DFT results

* a-SiO2 slab with 4.1 surface OH per nm², MoCl5 adsorbed on a full inhibitor layer of butylphosphonic acid (bound by BuPO3H2 + OH* → PC4H10O3* + H2O; 3.4 per nm²), 1.45 nm² cell: transition-state theory on r2SCAN+rVV10 (remark: not checked against measurements; one patch of a glass that a learned potential made; the slab has a lower form; with estimated vibrations) Arrhenius activation energy of molecular desorption at 400 °C 0.55 eV, log10 of the desorption prefactor of the molecularly adsorbed species in s⁻¹ at 400 °C 16.5, 250 °C rate constant for desorption as the intact molecule, as log10(k/s⁻¹) 11.3, 400 °C rate constant for desorption as the intact molecule, as log10(k/s⁻¹) 12.5, 550 °C rate constant for desorption as the intact molecule, as log10(k/s⁻¹) 13.2